{"compound": "m-HfO2", "system": "vacancy-Sn pair (V_O–Sn_Hf), charge -1, spin 1/2, on the O site with 3 Hf at a mean 2.08 Å, about C1 symmetry, nucleus: Hf with 6 O at 2.03 to 2.19 Å, 3.4 Å from the atom with the most spin", "method": "DD-PBE0 on HSE06 geometries", "remark": "the isotropic part lacks core polarization", "isotropic component of the ¹⁷⁷Hf hyperfine tensor [MHz]": 85.2, "dipolar ¹⁷⁷Hf hyperfine coupling constant T (A∥ = a_iso + 2T) [MHz]": 5.91}